First-principles data

α-aluminium oxide, substitutional technetium impurity at the aluminum site, charge -1, spin 1/2, about C3 symmetry, nucleus: Al with 6 O at 1.85 to 2.00 Å, 3.54 Å from the atom with the most spin, mean of 3 alike / PBEsol on HSE06 geometries (remark: the isotropic part lacks core polarization) / isotropic ²⁷Al hyperfine coupling a 4.43 MHz / axial ²⁷Al hyperfine coupling b (A∥ = a + 2b) 0.69 MHz
wurtzite AlN in P63mc, Hf on Al's site next to Y on Al's site, charge -1, spin 1, about Cs symmetry, nucleus: Al with 4 N at 1.86 to 1.93 Å, 3.05 Å from the atom with the most spin / HSE06 (remark: the isotropic part lacks core polarization) / isotropic ²⁷Al hyperfine coupling a 17.0 MHz / axial ²⁷Al hyperfine coupling b (A∥ = a + 2b) 0.65 MHz